Simulation summary

## orthorhombic Ag2 Al1 Ge3 Sn3 in Imma, orthorhombic
DFT (r2SCAN) results
density: 6.00 g/cm³
energy above competing phases: 241 meV/atom
cohesive energy: 3.19 eV/atom
states at Fermi level: 0.29 per eV per atom

## triclinic Mn1 Sb2 Se5 in P1, triclinic
r2SCAN+rVV10 results
density: 5.61 g/cm³
energy above competing phases: 25 meV/atom
cohesive energy: 3.23 eV/atom
states at Fermi level: 0.10 per eV per atom